{"formula": "V_O near the a-La2O3/a-HfO2 interface", "case": "z = 4.1 Å into a-HfO2 (z = 0 at interface 2), bonding neighbors: 3 Hf", "xc": "HSE06", "remark": "one site in one model; a metastable level; the glass itself may hold the carrier; this method missed its lab check", "transition level above valence band of amorphous La2O3 (0/-1) [eV]": 4.25, "transition level below conduction band of amorphous La2O3 (0/-1) [eV]": 0.47, "transition level above valence band of amorphous HfO2 (0/-1) [eV]": 5.00, "transition level below conduction band of amorphous HfO2 (0/-1) [eV]": 0.56, "transition level above valence band of amorphous La2O3 (-1/-2) [eV]": 4.17, "transition level below conduction band of amorphous La2O3 (-1/-2) [eV]": 0.56}